At the HSE06 ΔSCF on r2SCAN+rVV10 geometries level, a C atom (in C4H10AlO; bonded to H, O and 2 C) of reacted AlMe2(OiPr) (split into C4H10AlO (on O) and CH3 (on Si)) on amorphous SiO2 with 4.1 OH groups/nm² (at a coverage of 0.69/nm²) (remark: not checked against measurements; one small patch, and a learned potential made the glass; the surface is metastable, as it has a lower form; other products may be lower) shows a shift in carbon 1s binding energy from that of carbon bonded to H, O and 2 C in an isolated AlMe2(OiPr) molecule of 0.27 eV.